Li7N2F in Cmmm by r²SCAN => mass per unit volume 1.54 g/cm3, cohesive energy (E_coh) 2.98 eV per atom
LiFePt₂ in P4/mmm by PBE => magnetic moment per atom 0.00 μ_B/atom